DFT results

When TiPd3Au2 (space group Cmmm) is calculated with HSE06 hybrid DFT, the theoretical VBM–CBM gap is 0.00 eV.

We ran HSE06 hybrid DFT on NbSnS3Se (space group P3m1, no. 156) and found that its theoretical VBM–CBM gap is 0.00 eV.